{"compound": "monoclinic In₄CuCo₂", "space_group": "C2/m", "system": "lattice fixed to that of Co₂CuAl₄", "method": "GGA-PBEsol", "DOS near E_F (about ±0.2 eV) [states/eV per atom]": 0.627, "near-E_F spin polarization [%]": -35.20, "highest spin moment of any atom [μ_B]": 0.596}
{"compound": "monoclinic RhSi", "space_group": "C2/m", "method": "TPSS", "DOS near E_F (about ±0.2 eV) [states/eV per atom]": 0.205, "average electron speed at the Fermi level [10⁵ m/s]": 4.132}
{"compound": "tetragonal Ir₂UGe₂", "space_group": "I4/mmm", "system": "(001) plane strained biaxially by +2%", "method": "GGA-PBEsol", "remark": "not the ground state", "DOS near E_F (about ±0.2 eV) [states/eV per atom]": 1.890, "near-E_F spin polarization [%]": 72.65, "highest spin moment of any atom [μ_B]": 2.031, "ΔE vs. the undeformed cell [meV per atom]": 12.59, "average in-plane stress (tensile positive) [GPa]": 5.666}
{"compound": "tetragonal NiPt₅Co₄", "space_group": "P4/mmm", "system": "at 1.5 GPa", "method": "r²SCAN", "DOS near E_F (about ±0.2 eV) [states/eV per atom]": 0.850, "near-E_F spin polarization [%]": -63.68, "highest spin moment of any atom [μ_B]": 2.166}
{"compound": "trigonal NiCoPt", "space_group": "P3m1", "method": "PBEsol+SOC", "DOS near E_F (about ±0.2 eV) [states/eV per atom]": 1.110, "highest spin moment of any atom [μ_B]": 1.848, "maximum absolute local orbital moment [μ_B]": 0.095}
{"compound": "rhombohedral BiIrPb₂O₆", "space_group": "R-3", "method": "HSE", "remark": "doubtful: a missing or small moment may come from starting with too little spin, or none", "DOS near E_F (about ±0.2 eV) [states/eV per atom]": 0.362}
{"compound": "cubic AuNb₃", "space_group": "Pm-3n", "system": "biaxially strained by +3% in the (111) plane, cell otherwise fixed", "method": "r²SCAN", "DOS near E_F (about ±0.2 eV) [states/eV per atom]": 1.492, "average in-plane stress (tensile positive) [GPa]": 10.82}
{"compound": "rhombohedral Sn₂Fe₃", "space_group": "R-3m", "lab value": "ordered moment = 2.02 μB (rhombohedral, for Fe, 4.2 K)", "method": "r²SCAN", "DOS near E_F (about ±0.2 eV) [states/eV per atom]": 0.486, "near-E_F spin polarization [%]": -22.14, "highest spin moment of any atom [μ_B]": 2.461}